{"formula": "HfNbO4", "sg": "I-4m2", "xc": "r²SCAN", "E_form [eV per atom]": -3.2}
{"formula": "Sc2CaO4", "sg": "#63", "xc": "r²SCAN", "E_form [eV per atom]": -3.7}